Computed values

Calculations on a surface O atom (bonded to 2 Hf, and to Si of the adsorbate; level with the adsorbate-free surface's top heavy atom) beside intact adsorbed SiH4 on clean (-111)-oriented monoclinic HfO2 surface (0.76 nm⁻² coverage) with HSE06 ΔSCF on r2SCAN+rVV10 geometries (remark: its lab check passed, but had no case like this; at best metastable, as a reacted form is lower) yield an O 1s core-level binding energy (CLBE, from the surface's pre-adsorption vacuum level, aligned to one measured peak) of 535.34 eV and a ΔEB(O 1s) relative to the substrate line of -0.14 eV.